Calculations on the etch step (*O)2SiF2 + H2O(g) → (*O)SiF2(OH) + *OH (H2O breaking the Si-O back bond; once the site has reacted with 1 HF) on (101) face of low cristobalite (SiO2) bearing 4.9 F atoms per nm² (1.63 nm² cell) with r2SCAN+rVV10 (remark: charges from the smooth valence density) yield a total Bader charge of the gas-derived atoms at the transition state of -0.03 e and a net charge of the gas-derived atoms from Bader analysis of the adsorbed product state of -0.09 e. With HSE06, we obtain for the H interstitial complexed with the O self-interstitial (H_i–O_i) in InGaZnO4 (P2/m, no. 10) (with its cations ordered, in its lowest form at each charge) (remark: it may have changed its form; not checked against measurements) a (+1/-1) charge transition level above the VBM at -2% biaxial strain in the (001) plane of 2.235 eV. Calculations on Si (Fd-3m, no. 227) (in biaxial tension in (111), equal strains in the plane, free along its normal) with PBEsol (remark: not checked against measurements) yield a biaxial σ_ideal (true stress, first peak) of 17.9 GPa and a biaxial ε_eng at σ_peak of 20 %. Calculations on ZrCl4 adsorbed on bare TiN(100) slab (1.16 nm² cell) with r2SCAN+rVV10 (remark: not checked against measurements) yield a molecular adsorption energy, E(surface + molecule) − E(surface) − E(molecule) of -3.87 eV. With harmonic transition-state theory on RPBE//rev-vdW-DF2, we obtain for Si(CH3)2* dissociation into SiCH3* and CH3* on Ni(111) a log10 of the rate constant of the forward reaction in s⁻¹ at 200 °C of 5.8, a log10 of the rate constant of the forward reaction in s⁻¹ at 300 °C of 6.9, a log10 of the rate constant of the forward reaction in s⁻¹ at 400 °C of 7.7 and a log10 k_b (s⁻¹ per site, unit coverages) at 300 °C of 7.8. Calculations on the removal of one surface atom as RuO4(g) on bare RuAl(110) following oxygen adsorption, 23.9 × 10¹⁴ cm⁻² O added (1.00 nm² cell) with RPBE//r2SCAN+rVV10 (remark: not checked against measurements; a rebuilt layer, which a real surface needn't reach; an upper bound; r2SCAN+rVV10's magnetism here may be an artefact) yield a minimum removal energy over the sites sampled, any ligands coming from the surface of 10.10 eV. With r2SCAN+rVV10, we obtain for monolayer MoS2 on a polar monolayer of α-In2Se3-type Al2Se3 (2×2 on √3×√3 cells, rotated by 30°, the polar layer strained to fit, the polar layer's dipole away from MoS2, which lies on its sixfold side) (remark: not checked against measurements) a computed E_gap of 1.23 eV. Calculations on the formation of the SiH2(NCO)⁺/H⁻ ion pair in electron collisions with free SiH3(NCO) molecules with PBE0-D3(BJ)//ωB97X-D3(BJ) (remark: not checked against measurements) yield a 0 K thermochemical threshold energy of 10.79 eV. With RPBE, we obtain for C at an interstitial site of the asymmetric 31° (-5 -3 4)/(-3 2 1) grain boundary in θ-CuAl2 (site ranked 2 of 95 from the most stable by a learned potential, 0.91 solute atoms per nm²) (remark: not checked against measurements) an energy of segregation from the most favourable site in bulk CuAl2 (negative if exothermic) of -0.41 eV. Calculations on Ru(dmbd)(CO)3 adsorbed on Ru(0001) precovered with 7.5 NH per nm² (1.59 nm² cell, dmbd: 2,3-dimethylbutadiene) with optB88-vdW//rev-vdW-DF2 (remark: the same calculation in rev-vdW-DF2 missed its lab check on clean surfaces) yield an energy of adsorption (negative = exothermic) of -2.75 eV. Calculations on polar orthorhombic (Pca21) HfO2 with Zr on 75% of the cation sites (stress-free, one quasi-random Zr24Hf8O64 cell, uniform polarization reversal through the tetragonal structure) with LDA (remark: the same calculation in r2SCAN+rVV10 missed its lab check; real films switch at far lower fields) yield a forward intrinsic coercive field (maximum-slope estimate from the switching path) of 12.9 MV/cm and an E_c,int from the path's maximum slope, backward direction of 12.8 MV/cm. With detailed balance with unit sticking on optB88-vdW//rev-vdW-DF2, we obtain for NH3 on the (0001) surface of cobalt (remark: the same calculation in rev-vdW-DF2 missed its lab check on binding energies) a log10(k_des/s⁻¹) at 200 °C of 6.8, a log10(k_des/s⁻¹) at 300 °C of 8.2 and a log10(k_des/s⁻¹) at 400 °C of 9.2. With ωB97X-D3(BJ), we obtain for the pre-reaction complex of the gas-phase protolysis TaF5 + HN(CH3)2 → Ta(N(CH3)2)F4 + HF (singlet) a ΔS(298 K, 1 bar) relative to separated reactants of -169.6 J/(mol K) and a Σq_Hirshfeld (atoms of reactant 1) of -0.30 e. Calculations on the gas-phase ion-pair formation e⁻ + PCl2(OiPr) → PCl(OiPr)⁺ + Cl⁻ + e⁻ with ωB97M-V//ωB97X-D3(BJ) (remark: not checked against measurements) yield a 0 K thermochemical threshold energy of 7.17 eV. With HSE06 (relaxed in HSE06), we obtain for an interstitial O2 molecule in amorphous Ga-Zn oxide (Ga:Zn = 2:1) (at a site beside a void where it rests at charge 0 as a triplet O2 molecule, with O bonded to no metal, and O bonded to Zn at 2.49 Å) (remark: a learned potential made the glass; not checked against measurements, and a related check on crystals missed; one site in one model) an E_c − ε(0/2-) of 1.56 eV, an E_c − ε(0/-) of 1.67 eV and an E_c − ε(-/2-) of 1.45 eV. Calculations on the reaction Al* + 3 F* + Al(CH3)3(g) → Al vacancy + AlF2(CH3)(g) + AlF(CH3)2(g) at a top Al atom (originally bonded to 3 O and 3 F) on F-terminated α-Al2O3(0001) (15.3 F/nm²) (1.37 nm² cell) with HSE06-D3(BJ)//r2SCAN+rVV10 (remark: r2SCAN+rVV10 missed its lab check on which materials etch) yield an overall ΔE per removed atom of 4.19 eV. Calculations on the electron-impact fragmentation of Co(SiH3)(CO)4 gas into the positive ion Co(CO)4⁺ and the negative ion SiH3⁻ with B2GP-PLYP-D3(BJ)//ωB97X-D3(BJ) (remark: not checked against measurements; the double hybrid and the other functionals disagree; a ground state's spin is unsure) yield a 0 K thermochemical threshold energy of 10.81 eV. With HSE06, we obtain for Cl on O's site in a stack of monoclinic HfO2(010) between TiN(001) electrodes with 7.5 more O per nm² (9.6 Å from the electrode's outer plane at interface 1, in the monoclinic HfO2, at a site bonded to 3 Hf, 9.4×10¹³ per cm²) (remark: one site in one model; not checked against measurements) a formation energy with E_F at the electrode Fermi level, relative to Cl2 and O2 molecules of 4.68 eV. With HSE06+rVV10 on r2SCAN+rVV10 geometries, we obtain for one Ca atom on free-standing pristine monolayer InSe (remark: the same calculation in r2SCAN+rVV10 missed its lab check; may not be converged) a ΔE_TS for atom permeation, referenced to the gas-phase atom of -0.48 eV. Calculations on lone nickel adatom on suspended monolayer 1H-MoS2 with one oxygen dopant replacing an S atom of the upper face (at the transition state for passing through) with r2SCAN+rVV10 yield an energy penalty for distorting the sheet of 3.55 eV. Calculations on the gas-phase dissociative electron attachment e⁻ + SiI → Si⁻ + I with ωB97M-V//ωB97X-D3(BJ) (remark: not checked against measurements) yield a 0 K thermochemical threshold energy of 1.71 eV. Calculations on Ge at the Al position (Ge_Al) in zincblende AlP (F-43m, no. 216) (charge +1) with r2SCAN yield a Ge off-centering distance d_off of 0.00 angstrom. Calculations on breakdown of CCC already adsorbed on Co/Si-terminated CoSi(100) into C2* and adsorbed C with r2SCAN+rVV10//rev-vdW-DF2 (remark: not checked against measurements; the surface itself rearranges; the slab's lower magnetic state isn't used) yield a ΔE_rxn (species adsorbed separately) of 0.68 eV. Calculations on AlMe2Cl adsorbed on InP(100)-(2×2), ending in P dimers with one H each (coverage 0.72 per nm², reacted: split into AlCH3Cl (on P) and CH3 (on P), 1 Al-C bond opened) with rev-vdW-DF2//r2SCAN+rVV10 (remark: not checked against measurements; counts from the monomer, though the vapour can be largely dimers; other products may be lower) yield a reactive adsorption energy relative to the gas-phase molecule (negative = exothermic) of -1.92 eV.